{"compound": "Au2 Cr1 Pd8", "space_group": "C2/m, No. 12", "method": "DFT-r2SCAN", "worst-axis ρ_0λ [×10⁻¹⁶ Ω m²]": 12.9, "spin polarization of the current [%]": -7}
{"compound": "La2Ir4InGe3", "space_group": "P-4m2", "method": "DFT-r2SCAN", "worst-axis ρ_0λ [×10⁻¹⁶ Ω m²]": 22.8}
{"compound": "Mg1 Ra1 Si1", "space_group": "P4/nmm, No. 129", "method": "DFT-r2SCAN", "worst-axis ρ_0λ [×10⁻¹⁶ Ω m²]": 282}
{"compound": "Ag5 La2 Mg12", "space_group": "R-3m, No. 166", "method": "DFT-r2SCAN", "worst-axis ρ_0λ [×10⁻¹⁶ Ω m²]": 22.3}
{"compound": "Al4 Ca1 Zn2", "space_group": "Cmmm, No. 65", "method": "DFT-r2SCAN", "worst-axis ρ_0λ [×10⁻¹⁶ Ω m²]": 22.3}
{"compound": "Nb1 Ta6 W3", "space_group": "P21/m, No. 11", "method": "DFT-r2SCAN", "worst-axis ρ_0λ [×10⁻¹⁶ Ω m²]": 9.43}
{"compound": "Ga1 Ni1 Zr1", "space_group": "P-62m, No. 189", "method": "DFT-r2SCAN", "worst-axis ρ_0λ [×10⁻¹⁶ Ω m²]": 229}
{"compound": "CuAu4Zn2Sn", "space_group": "R-3m", "method": "DFT-r2SCAN", "worst-axis ρ_0λ [×10⁻¹⁶ Ω m²]": 10.5}